formula & symmetry & method & result \\
\hline
In₂MgLi & F-43m, #216 & GGA-PBEsol & density 4.93 g/cm3; N(EF) 0.49 per eV per atom \\
Mg₄Li₂O₅ & P-3m1, #164 & HSE06 hybrid DFT & formation energy -2.5 eV/atom \\
GeAs₂Te₄ & R-3m, #166 & r²SCAN+D4 & net spin moment 0.0 Bohr magnetons per atom \\
BiTaOF6 & P21 & HSE06 hybrid DFT & computed lowest direct bandgap 6.12 eV; computed band-gap energy (incl. SOC) 5.05 eV \\